formula	symmetry	method	remark	mean atomic volume [Å3/atom]
As4 Pd4 Zr3	No. 121	PBEsol	-	20
Ba3SrO4	Amm2	HSE06	doubtful: two programs disagree under PBEsol	26
Bi1 La3 Ni1	No. 166	r2SCAN	-	32
AsPSe3	C2/m	r2SCAN+D3(BJ)	-	23
Ge1 Ni2 Si1	No. 11	SevenNet-l3i5 (machine-learned potential)	-	13
Cl1 K1 O1 Rb2	No. 63	PBEsol	-	28
Cm3CdO4	Pm-3m	PBEsol	not the ground state	15
MoGeSi	P4/nmm	PET-OMat-S (machine-learned potential)	-	15
Li3 P1 S1 Se3	No. 8	PBEsol	-	22
Fe2 Pb1 Sn2 V1	No. 65	PET-OMat-S (machine-learned potential)	-	19
Ba3CaPt6Cu2	R3m	SevenNet-0 (machine-learned potential)	-	21
CoNi2Cu2	C2	r2SCAN	-	11
N1 O3 Sr2 Ta1	No. 63	PBEsol	-	15
Ir1 Nb1 Ti1 V1	No. 216	r2SCAN+SOC	-	15
CaTi2Ir2	I4/mmm	r2SCAN	-	19
Ge2 Si1 Sn3	No. 8	r2SCAN	-	28